Calculated properties

PBE gives CaPb5Sn2 (No. 139) a formation enthalpy of -0.14 eV/atom.

Measurements on Sb2O4 (phase not stated) find a formation enthalpy of -908.12 kJ/mol, or -1.5687 eV/atom (298 K). HSE06+D3 gives beta-SbO2 (C2/c) a formation enthalpy of -1.42 eV/atom.

r²SCAN+D4 gives AlWO4 (No. 12) a formation enthalpy of -2.75 eV/atom.

r²SCAN+rVV10 gives PdPt2S6 (No. 156) a formation enthalpy of -0.38 eV/atom.

r2SCAN predicts that Au9Cd2 (P-1) has a formation enthalpy of -0.11 eV/atom.

PBEsol gives InTiNbN4 (Ima2) a formation enthalpy of -0.85 eV/atom.

r2SCAN predicts that ScRhH3 (No. 62) has a formation enthalpy of -0.56 eV/atom.

r2SCAN gives PmRu2CP (No. 63) a formation enthalpy of -0.76 eV/atom.